LiInRuH6 in P312 was studied in GGA-PBEsol, where its E_form equals -0.13 eV per atom.
Within HSE, AgCu2AsTe4 in I-42m is found to have an E_form of -0.12 eV per atom.